Simulation summary

Calculations on lithium hexafluorotitanate (Li$_2$TiF$_6$) [No. 162] with RPA@r2SCAN (remark: doubtful: it includes the strain energy of another functional's geometry) yield a formation energy from the elements of -3.36 eV per atom.
Calculations on the AlGa$_2$As$_3$ (100) surface [No. 5] (18.0 Å film) with rSCAN (remark: doubtful: it includes the strain energy of another functional's geometry) yield a surface energy σ of 0.80 J/m^2.
Calculations on Sc3PdGe3 [C2/m] with r2SCAN+rVV10 yield a formation energy from the elements of -0.96 eV per atom.
With HSE12s, we obtain for the Ti$_2$Si (100) surface [No. 140] (9.1 Å film) a DOS within ~0.2 eV of E$_F$ of 0.544 states/eV per atom.